First-principles data

Pt2Si2Zn (space group P-3m1), 8 GPa by HSEsol => calculated energy gap 0.00 eV
CaCu4MgSb4Sr2 (space group C2/m), -0.5% isotropic strain within the (001) plane by DFT (r2SCAN) => density of states N(E) averaged over approximately E_F ± 0.4 eV 0.087 states/eV per atom, energy relative to the unstrained structure 0.416 meV/atom, mean biaxial stress (tension positive) -0.559 GPa
Cd2Mg3Pt2 (space group R-3m), in the Mg3Pt2In2 lattice by DFT (r2SCAN) => density of states N(E) averaged over approximately E_F ± 0.2 eV 0.345 states/eV per atom, Voigt–Reuss–Hill shear modulus 19.20 GPa, Young's modulus (Voigt–Reuss–Hill average) 53.68 GPa, C11 136.4 GPa, C12 106.1 GPa, C13 52.60 GPa
AlCo2Ta (space group Fm-3m), -1% isotropic strain within the (110) plane by PBEsol+DMFT => largest lasting magnetic moment of any d shell in the paramagnetic regime 0.455 μB, instantaneous d-shell moment (maximum over sites) 1.443 μB, quasiparticle mass enhancement 1.802